Simulation summary

| Formula | System | Functional | Remark | Result |
|---|---|---|---|---|
| N on O's site near the interface of amorphous Al2O3 on amorphous InGa3Zn2O8 | 5.2 Å into the amorphous Al2O3 from interface 1, at a site bonded to 4 Al | HISS | one site in one model; the same calculation in HSE06 missed its lab check | transition level above valence band of amorphous InGa3Zn2O8 (0/-1) 2.89 eV |
| vacant Ga site near the interface of an amorphous HfO2 overlayer on amorphous InGa3Zn2O8 | within non-crystalline InGa3Zn2O8, 3.0 Å from interface no. 1 | TASK | one site in one model; one charge is only metastable; the glass itself may hold the carrier; the defect moves or rebonds away from this site; includes a wider rearrangement of the stack; the same calculation in HSE06 missed its lab check | transition level above valence band of amorphous InGa3Zn2O8 (+3/+2) -0.49 eV |